First-principles data

According to DFT-HSE06, the Al_C defect in 4H-silicon carbide (in its lowest form at each charge) (remark: the same atoms are lower as another defect; not checked against measurements) has a change in formation energy at a hydrostatic volume change of -1.5% (charge -1, Fermi level at the valence band top) of 434 meV, a change in formation energy at a hydrostatic volume change of +1.5% (charge -1, Fermi level at the valence band top) of -426 meV, a change in formation energy at -2% biaxial strain in the (001) plane (charge -1, Fermi level at the valence band top) of 923 meV, a change in formation energy at +2% biaxial strain in the (001) plane (charge -1, Fermi level at the valence band top) of -1090 meV, a change in formation energy at -1% strain under uniaxial stress along [100] in the most favourable orientation (charge -1, Fermi level at the valence band top) of 128 meV and a change in formation energy at +1% strain under uniaxial stress along [100] in the most favourable orientation (charge -1, Fermi level at the valence band top) of -238 meV. At the DFT-HSE06 level, the V_O-V_O complex in c-indium oxide (in its lowest form at each charge) (remark: not checked against measurements) shows a change in formation energy at a hydrostatic volume change of -1.5% (charge +2, Fermi level at the valence band top) of 32 meV, a change in formation energy at a hydrostatic volume change of +1.5% (charge +2, Fermi level at the valence band top) of -48 meV, a change in formation energy at -2% biaxial strain in the (001) plane in the most favourable orientation (charge +2, Fermi level at the valence band top) of 48 meV, a change in formation energy at +2% biaxial strain in the (001) plane in the most favourable orientation (charge +2, Fermi level at the valence band top) of -65 meV, a change in formation energy at -1% strain under uniaxial stress along [110] in the most favourable orientation (charge +2, Fermi level at the valence band top) of -16 meV and a change in formation energy at +1% strain under uniaxial stress along [110] in the most favourable orientation (charge +2, Fermi level at the valence band top) of -48 meV. According to DFT-HSE06, P on Ga's site in zinc-blende GaP (space group F-43m) (in its lowest form at each charge) (remark: not checked against measurements) has a change in formation energy at a hydrostatic volume change of -1.5% (charge 0) of -16 meV, a change in formation energy at a hydrostatic volume change of +1.5% (charge 0) of 10 meV, a change in formation energy at -2% biaxial strain in the (001) plane in the most favourable orientation (charge 0) of -36 meV, a change in formation energy at +2% biaxial strain in the (001) plane in the most favourable orientation (charge 0) of 5 meV, a change in formation energy at -1% strain under uniaxial stress along [110] in the most favourable orientation (charge 0) of -38 meV and a change in formation energy at +1% strain under uniaxial stress along [110] in the most favourable orientation (charge 0) of -30 meV. According to DFT-HSE06, the Li_Zn defect in IGZO (space group P2/m) (with its cations ordered, in its lowest form at each charge) (remark: the supercell may bias an open shell's anisotropy; not checked against measurements) has a change in formation energy at a hydrostatic volume change of -1.5% (charge 0) of -12 meV, a change in formation energy at a hydrostatic volume change of +1.5% (charge 0) of 2 meV, a change in formation energy at -2% biaxial strain in the (001) plane (charge 0) of -43 meV, a change in formation energy at +2% biaxial strain in the (001) plane (charge 0) of 42 meV, a change in formation energy at -1% strain under uniaxial stress along [100] (charge 0) of 4 meV and a change in formation energy at +1% strain under uniaxial stress along [100] (charge 0) of -6 meV. According to DFT-HSE06, the O_N-C_Si complex in β-silicon nitride (in its lowest form at each charge) (remark: not checked against measurements) has a change in formation energy at a hydrostatic volume change of -1.5% (charge +1, Fermi level at the valence band top) of -152 meV, a change in formation energy at a hydrostatic volume change of +1.5% (charge +1, Fermi level at the valence band top) of 139 meV, a change in formation energy at -2% biaxial strain in the (001) plane (charge +1, Fermi level at the valence band top) of -80 meV, a change in formation energy at +2% biaxial strain in the (001) plane (charge +1, Fermi level at the valence band top) of -27 meV, a change in formation energy at -1% strain under uniaxial stress along [100] in the most favourable orientation (charge +1, Fermi level at the valence band top) of -107 meV and a change in formation energy at +1% strain under uniaxial stress along [100] in the most favourable orientation (charge +1, Fermi level at the valence band top) of -61 meV. At the DFT-HSE06 level, the V_O-F_O complex in monoclinic zirconia (in its lowest form at each charge) (remark: not checked against measurements) shows a change in formation energy at a hydrostatic volume change of -1.5% (charge +1, Fermi level at the valence band top) of -16 meV, a change in formation energy at a hydrostatic volume change of +1.5% (charge +1, Fermi level at the valence band top) of -11 meV, a change in formation energy at -2% biaxial strain in the (001) plane (charge +1, Fermi level at the valence band top) of -127 meV, a change in formation energy at +2% biaxial strain in the (001) plane (charge +1, Fermi level at the valence band top) of -24 meV, a change in formation energy at -1% strain under uniaxial stress along [100] (charge +1, Fermi level at the valence band top) of -27 meV and a change in formation energy at +1% strain under uniaxial stress along [100] (charge +1, Fermi level at the valence band top) of 18 meV. At the DFT-HSE06 level, As on N's site next to interstitial H in wurtzite GaN (space group P63mc) (in its lowest form at each charge) (remark: not checked against measurements) shows a change in formation energy at a hydrostatic volume change of -1.5% (charge -1, Fermi level at the valence band top) of 402 meV, a change in formation energy at a hydrostatic volume change of +1.5% (charge -1, Fermi level at the valence band top) of -392 meV, a change in formation energy at -2% biaxial strain in the (001) plane (charge -1, Fermi level at the valence band top) of 677 meV, a change in formation energy at +2% biaxial strain in the (001) plane (charge -1, Fermi level at the valence band top) of -800 meV, a change in formation energy at -1% strain under uniaxial stress along [100] in the most favourable orientation (charge -1, Fermi level at the valence band top) of 76 meV and a change in formation energy at +1% strain under uniaxial stress along [100] in the most favourable orientation (charge -1, Fermi level at the valence band top) of -152 meV. According to DFT-HSE06, the Si_Y defect in cubic yttrium oxide (in its lowest form at each charge) (remark: not checked against measurements) has a change in formation energy at a hydrostatic volume change of -1.5% (charge +1, Fermi level at the valence band top) of -172 meV, a change in formation energy at a hydrostatic volume change of +1.5% (charge +1, Fermi level at the valence band top) of 155 meV, a change in formation energy at -2% biaxial strain in the (001) plane in the most favourable orientation (charge +1, Fermi level at the valence band top) of -286 meV, a change in formation energy at +2% biaxial strain in the (001) plane in the most favourable orientation (charge +1, Fermi level at the valence band top) of 152 meV, a change in formation energy at -1% strain under uniaxial stress along [110] in the most favourable orientation (charge +1, Fermi level at the valence band top) of -56 meV and a change in formation energy at +1% strain under uniaxial stress along [110] in the most favourable orientation (charge +1, Fermi level at the valence band top) of 7 meV. According to DFT-HSE06, Al on Si's site next to interstitial Ni in diamond cubic Si (space group Fd-3m) (in its lowest form at each charge) has a change in formation energy at a hydrostatic volume change of -1.5% (charge -1, Fermi level at the valence band top) of 86 meV, a change in formation energy at a hydrostatic volume change of +1.5% (charge -1, Fermi level at the valence band top) of -85 meV, a change in formation energy at -2% biaxial strain in the (001) plane in the most favourable orientation (charge -1, Fermi level at the valence band top) of 28 meV, a change in formation energy at +2% biaxial strain in the (001) plane in the most favourable orientation (charge -1, Fermi level at the valence band top) of -325 meV, a change in formation energy at -1% strain under uniaxial stress along [110] in the most favourable orientation (charge -1, Fermi level at the valence band top) of -59 meV and a change in formation energy at +1% strain under uniaxial stress along [110] in the most favourable orientation (charge -1, Fermi level at the valence band top) of -86 meV. According to DFT-HSE06, the V_Al-Ge_Al complex in 2H-aluminum nitride (in its lowest form at each charge) (remark: not checked against measurements) has a change in formation energy at a hydrostatic volume change of -1.5% (charge 0) of 70 meV, a change in formation energy at a hydrostatic volume change of +1.5% (charge 0) of -83 meV, a change in formation energy at -2% biaxial strain in the (001) plane (charge 0) of 128 meV, a change in formation energy at +2% biaxial strain in the (001) plane (charge 0) of -230 meV, a change in formation energy at -1% strain under uniaxial stress along [100] in the most favourable orientation (charge 0) of 8 meV and a change in formation energy at +1% strain under uniaxial stress along [100] in the most favourable orientation (charge 0) of -57 meV. According to DFT-HSE06, Al on Zr's site next to C on O's site in HfZrO4 (space group Pc) (an ordered alloy, in its lowest form at each charge) (remark: the pair may not be bound; not checked against measurements) has a change in formation energy at a hydrostatic volume change of -1.5% (charge -3, Fermi level at the valence band top) of 155 meV, a change in formation energy at a hydrostatic volume change of +1.5% (charge -3, Fermi level at the valence band top) of -147 meV, a change in formation energy at -2% biaxial strain in the (001) plane (charge -3, Fermi level at the valence band top) of 83 meV, a change in formation energy at +2% biaxial strain in the (001) plane (charge -3, Fermi level at the valence band top) of -176 meV, a change in formation energy at -1% strain under uniaxial stress along [100] (charge -3, Fermi level at the valence band top) of -48 meV and a change in formation energy at +1% strain under uniaxial stress along [100] (charge -3, Fermi level at the valence band top) of 34 meV. At the DFT-PBEsol level, the Co_Cu defect in copper (space group Fm-3m) (remark: this method missed its lab check) shows a change in formation energy at a hydrostatic volume change of -1.5% of -19 meV, a change in formation energy at a hydrostatic volume change of +1.5% of 18 meV, a change in formation energy at -2% biaxial strain in the (111) plane of -33 meV, a change in formation energy at +2% biaxial strain in the (111) plane of 32 meV, a change in formation energy at -1% strain under uniaxial stress along [100] of -3 meV and a change in formation energy at +1% strain under uniaxial stress along [100] of 2 meV. At the DFT-HSE06 level, the Ag_i defect in α-quartz silica (in its lowest form at each charge) (remark: not checked against measurements) shows a change in formation energy at a hydrostatic volume change of -1.5% (charge +1, Fermi level at the valence band top) of 60 meV, a change in formation energy at a hydrostatic volume change of +1.5% (charge +1, Fermi level at the valence band top) of -51 meV, a change in formation energy at -2% biaxial strain in the (001) plane (charge +1, Fermi level at the valence band top) of 192 meV, a change in formation energy at +2% biaxial strain in the (001) plane (charge +1, Fermi level at the valence band top) of -134 meV, a change in formation energy at -1% strain under uniaxial stress along [100] in the most favourable orientation (charge +1, Fermi level at the valence band top) of 11 meV and a change in formation energy at +1% strain under uniaxial stress along [100] in the most favourable orientation (charge +1, Fermi level at the valence band top) of -45 meV. At the DFT-HSE06 level, the Pb_Mg defect in rocksalt magnesium oxide (in its lowest form at each charge) (remark: the supercell may bias an open shell's anisotropy; not checked against measurements) shows a change in formation energy at a hydrostatic volume change of -1.5% (charge +1, Fermi level at the valence band top) of 248 meV, a change in formation energy at a hydrostatic volume change of +1.5% (charge +1, Fermi level at the valence band top) of -238 meV, a change in formation energy at -2% biaxial strain in the (001) plane (charge +1, Fermi level at the valence band top) of 537 meV, a change in formation energy at +2% biaxial strain in the (001) plane (charge +1, Fermi level at the valence band top) of -371 meV, a change in formation energy at -1% strain under uniaxial stress along [110] (charge +1, Fermi level at the valence band top) of 140 meV and a change in formation energy at +1% strain under uniaxial stress along [110] (charge +1, Fermi level at the valence band top) of -58 meV. At the DFT-HSE06 level, the Ru_Ge defect in rutile germanium dioxide (space group P4_2/mnm) (in its lowest form at each charge) (remark: the supercell may bias an open shell's anisotropy; not checked against measurements) shows a change in formation energy at a hydrostatic volume change of -1.5% (charge 0) of 91 meV, a change in formation energy at a hydrostatic volume change of +1.5% (charge 0) of -84 meV, a change in formation energy at -2% biaxial strain in the (001) plane (charge 0) of 81 meV, a change in formation energy at +2% biaxial strain in the (001) plane (charge 0) of -22 meV, a change in formation energy at -1% strain under uniaxial stress along [100] (charge 0) of 7 meV and a change in formation energy at +1% strain under uniaxial stress along [100] (charge 0) of -7 meV. According to DFT-HSE06, the Ru_Al defect in alpha-alumina (space group R-3c) (in its lowest form at each charge) (remark: the supercell may bias an open shell's anisotropy; not checked against measurements) has a change in formation energy at a hydrostatic volume change of -1.5% (charge +1, Fermi level at the valence band top) of 147 meV, a change in formation energy at a hydrostatic volume change of +1.5% (charge +1, Fermi level at the valence band top) of -140 meV, a change in formation energy at -2% biaxial strain in the (001) plane (charge +1, Fermi level at the valence band top) of 352 meV, a change in formation energy at +2% biaxial strain in the (001) plane (charge +1, Fermi level at the valence band top) of -134 meV, a change in formation energy at -1% strain under uniaxial stress along [100] in the most favourable orientation (charge +1, Fermi level at the valence band top) of 46 meV and a change in formation energy at +1% strain under uniaxial stress along [100] in the most favourable orientation (charge +1, Fermi level at the valence band top) of -33 meV. At the DFT-PBEsol level, Ta on Ti's site in rock-salt TiC (space group Fm-3m) (remark: not checked against measurements) shows a change in formation energy at a hydrostatic volume change of -1.5% of 62 meV, a change in formation energy at a hydrostatic volume change of +1.5% of -57 meV, a change in formation energy at -2% biaxial strain in the (001) plane of 148 meV, a change in formation energy at +2% biaxial strain in the (001) plane of -98 meV, a change in formation energy at -1% strain under uniaxial stress along [100] of 28 meV and a change in formation energy at +1% strain under uniaxial stress along [100] of -22 meV. According to DFT-HSE06, the Li_i defect in monoclinic hafnium oxide (in its lowest form at each charge) (remark: not checked against measurements) has a change in formation energy at a hydrostatic volume change of -1.5% (charge +1, Fermi level at the valence band top) of 41 meV, a change in formation energy at a hydrostatic volume change of +1.5% (charge +1, Fermi level at the valence band top) of -58 meV, a change in formation energy at -2% biaxial strain in the (001) plane (charge +1, Fermi level at the valence band top) of 19 meV, a change in formation energy at +2% biaxial strain in the (001) plane (charge +1, Fermi level at the valence band top) of -82 meV, a change in formation energy at -1% strain under uniaxial stress along [100] (charge +1, Fermi level at the valence band top) of 2 meV and a change in formation energy at +1% strain under uniaxial stress along [100] (charge +1, Fermi level at the valence band top) of -5 meV. At the DFT-PBEsol level, P on Al's site in theta-CuAl2 (space group I4/mcm) (remark: not checked against measurements) shows a change in formation energy at a hydrostatic volume change of -1.5% of -24 meV, a change in formation energy at a hydrostatic volume change of +1.5% of 24 meV, a change in formation energy at -2% biaxial strain in the (001) plane of -110 meV, a change in formation energy at +2% biaxial strain in the (001) plane of 126 meV, a change in formation energy at -1% strain under uniaxial stress along [100] of -19 meV and a change in formation energy at +1% strain under uniaxial stress along [100] of 24 meV. At the DFT-PBEsol level, Li on Ni's site in NiSi2 (space group Fm-3m) (remark: not checked against measurements) shows a change in formation energy at a hydrostatic volume change of -1.5% of 58 meV, a change in formation energy at a hydrostatic volume change of +1.5% of -65 meV, a change in formation energy at -2% biaxial strain in the (001) plane of -68 meV, a change in formation energy at +2% biaxial strain in the (001) plane of -72 meV, a change in formation energy at -1% strain under uniaxial stress along [100] of -1 meV and a change in formation energy at +1% strain under uniaxial stress along [100] of -20 meV. According to DFT-HSE06, K on Ga's site in β-Ga2O3 (space group C2/m) (in its lowest form at each charge) (remark: not checked against measurements) has a change in formation energy at a hydrostatic volume change of -1.5% (charge -2, Fermi level at the valence band top) of 308 meV, a change in formation energy at a hydrostatic volume change of +1.5% (charge -2, Fermi level at the valence band top) of -310 meV, a change in formation energy at -2% biaxial strain in the (001) plane (charge -2, Fermi level at the valence band top) of 612 meV, a change in formation energy at +2% biaxial strain in the (001) plane (charge -2, Fermi level at the valence band top) of -884 meV, a change in formation energy at -1% strain under uniaxial stress along [100] (charge -2, Fermi level at the valence band top) of 60 meV and a change in formation energy at +1% strain under uniaxial stress along [100] (charge -2, Fermi level at the valence band top) of -70 meV. At the DFT-HSE06 level, the V_O defect in cubic scandium oxide (in its lowest form at each charge) (remark: not checked against measurements) shows a change in formation energy at a hydrostatic volume change of -1.5% (charge +2, Fermi level at the valence band top) of 51 meV, a change in formation energy at a hydrostatic volume change of +1.5% (charge +2, Fermi level at the valence band top) of -57 meV, a change in formation energy at -2% biaxial strain in the (001) plane in the most favourable orientation (charge +2, Fermi level at the valence band top) of 168 meV, a change in formation energy at +2% biaxial strain in the (001) plane in the most favourable orientation (charge +2, Fermi level at the valence band top) of 60 meV, a change in formation energy at -1% strain under uniaxial stress along [110] in the most favourable orientation (charge +2, Fermi level at the valence band top) of 9 meV and a change in formation energy at +1% strain under uniaxial stress along [110] in the most favourable orientation (charge +2, Fermi level at the valence band top) of -15 meV. According to DFT-HSE06, the V_O-Al_Sn complex in rutile tin dioxide (in its lowest form at each charge) (remark: the supercell may bias an open shell's anisotropy; not checked against measurements) has a change in formation energy at a hydrostatic volume change of -1.5% (charge +2, Fermi level at the valence band top) of -103 meV, a change in formation energy at a hydrostatic volume change of +1.5% (charge +2, Fermi level at the valence band top) of 80 meV, a change in formation energy at -2% biaxial strain in the (001) plane (charge +2, Fermi level at the valence band top) of -228 meV, a change in formation energy at +2% biaxial strain in the (001) plane (charge +2, Fermi level at the valence band top) of 73 meV, a change in formation energy at -1% strain under uniaxial stress along [100] in the most favourable orientation (charge +2, Fermi level at the valence band top) of -26 meV and a change in formation energy at +1% strain under uniaxial stress along [100] in the most favourable orientation (charge +2, Fermi level at the valence band top) of 6 meV. At the DFT-PBEsol level, Mg on Au's site in Au (space group Fm-3m) (remark: this method missed its lab check) shows a change in formation energy at a hydrostatic volume change of -1.5% of -8 meV, a change in formation energy at a hydrostatic volume change of +1.5% of 4 meV, a change in formation energy at -2% biaxial strain in the (111) plane of -19 meV, a change in formation energy at +2% biaxial strain in the (111) plane of -7 meV, a change in formation energy at -1% strain under uniaxial stress along [100] of -3 meV and a change in formation energy at +1% strain under uniaxial stress along [100] of -2 meV. At the DFT-PBEsol level, the W_Mo defect in alpha-molybdenum disilicide (space group I4/mmm) (remark: not checked against measurements) shows a change in formation energy at a hydrostatic volume change of -1.5% of 6 meV, a change in formation energy at a hydrostatic volume change of +1.5% of -5 meV, a change in formation energy at -2% biaxial strain in the (001) plane of 24 meV, a change in formation energy at +2% biaxial strain in the (001) plane of -16 meV, a change in formation energy at -1% strain under uniaxial stress along [100] of 4 meV and a change in formation energy at +1% strain under uniaxial stress along [100] of -3 meV. According to DFT-HSE06, interstitial H in cubic BAs (space group F-43m) (in its lowest form at each charge) (remark: not checked against measurements) has a change in formation energy at a hydrostatic volume change of -1.5% (charge +1, Fermi level at the valence band top) of 103 meV, a change in formation energy at a hydrostatic volume change of +1.5% (charge +1, Fermi level at the valence band top) of -104 meV, a change in formation energy at -2% biaxial strain in the (001) plane in the most favourable orientation (charge +1, Fermi level at the valence band top) of 303 meV, a change in formation energy at +2% biaxial strain in the (001) plane in the most favourable orientation (charge +1, Fermi level at the valence band top) of -28 meV, a change in formation energy at -1% strain under uniaxial stress along [110] in the most favourable orientation (charge +1, Fermi level at the valence band top) of 95 meV and a change in formation energy at +1% strain under uniaxial stress along [110] in the most favourable orientation (charge +1, Fermi level at the valence band top) of -36 meV. According to DFT-HSE06, the Zn_i defect in diamond-cubic germanium (space group Fd-3m) (in its lowest form at each charge) has a change in formation energy at a hydrostatic volume change of -1.5% (charge +2, Fermi level at the valence band top) of 115 meV, a change in formation energy at a hydrostatic volume change of +1.5% (charge +2, Fermi level at the valence band top) of -110 meV and a change in formation energy at +1% strain under uniaxial stress along [110] (charge +2, Fermi level at the valence band top) of 38 meV. According to DFT-HSE06, the O_As-As_Ga complex in ZB gallium arsenide (in its lowest form at each charge) has a change in formation energy at a hydrostatic volume change of -1.5% (charge -1, Fermi level at the valence band top) of -103 meV, a change in formation energy at -2% biaxial strain in the (001) plane in the most favourable orientation (charge -1, Fermi level at the valence band top) of -506 meV, a change in formation energy at -1% strain under uniaxial stress along [110] in the most favourable orientation (charge -1, Fermi level at the valence band top) of -209 meV and a change in formation energy at +1% strain under uniaxial stress along [110] in the most favourable orientation (charge -1, Fermi level at the valence band top) of -66 meV. According to DFT-PBEsol, the Sc_Co defect in CaF2-type cobalt disilicide (remark: not checked against measurements) has a change in formation energy at a hydrostatic volume change of -1.5% of 267 meV, a change in formation energy at a hydrostatic volume change of +1.5% of -266 meV, a change in formation energy at -2% biaxial strain in the (001) plane in the most favourable orientation of -46 meV, a change in formation energy at +2% biaxial strain in the (001) plane in the most favourable orientation of -916 meV, a change in formation energy at -1% strain under uniaxial stress along [100] in the most favourable orientation of -162 meV and a change in formation energy at +1% strain under uniaxial stress along [100] in the most favourable orientation of -141 meV. At the DFT-PBEsol level, the Mo_Ni defect in MnP-type nickel monosilicide (remark: not checked against measurements) shows a change in formation energy at a hydrostatic volume change of -1.5% of 151 meV, a change in formation energy at a hydrostatic volume change of +1.5% of -145 meV, a change in formation energy at -2% biaxial strain in the (001) plane of 66 meV, a change in formation energy at +2% biaxial strain in the (001) plane of -135 meV, a change in formation energy at -1% strain under uniaxial stress along [100] of 71 meV and a change in formation energy at +1% strain under uniaxial stress along [100] of -73 meV. According to DFT-HSE06, the H_i-C_B complex in c-boron nitride (in its lowest form at each charge) (remark: not checked against measurements) has a change in formation energy at a hydrostatic volume change of -1.5% (charge -2, Fermi level at the valence band top) of 406 meV, a change in formation energy at a hydrostatic volume change of +1.5% (charge -2, Fermi level at the valence band top) of -403 meV, a change in formation energy at -2% biaxial strain in the (001) plane in the most favourable orientation (charge -2, Fermi level at the valence band top) of 146 meV, a change in formation energy at +2% biaxial strain in the (001) plane in the most favourable orientation (charge -2, Fermi level at the valence band top) of -1446 meV, a change in formation energy at -1% strain under uniaxial stress along [110] in the most favourable orientation (charge -2, Fermi level at the valence band top) of -132 meV and a change in formation energy at +1% strain under uniaxial stress along [110] in the most favourable orientation (charge -2, Fermi level at the valence band top) of -431 meV.